Simulation summary

- Mo(111) surface reaction step Al(CH₃)₃(s) + MoO₂Br₂(s) → Al(CH₃)₃Br(s) + MoO₂Br(s), with (s) denoting an adsorbed surface species: r2SCAN+rVV10//rev-vdW-DF2 (remark: the same calculation in rev-vdW-DF2 missed its lab check; close to its periodic image, so may depend on the cell's size; a much lower path may exist; only an estimate, as no saddle converged; further bonds break past the saddle) reaction barrier referenced to the separately adsorbed reactants 2.66 eV
- the reaction Ru(Cp)* + H* → Ru* + CpH* on Ru(10-11): optB88-vdW//rev-vdW-DF2 (remark: the same calculation in rev-vdW-DF2 missed its lab check; the path may rise further; only an estimate, as no saddle converged) reaction barrier referenced to the separately adsorbed reactants 2.37 eV